Computed values

With HSE12, we obtain for Ti4MoWSe2Te10 in No. 8 (remark: doubtful: it includes the strain energy of another functional's geometry) a ΔE_mix vs. Cm Ti2MoSeTe5 and Cm Ti2WSeTe5 of 0.171 meV/atom.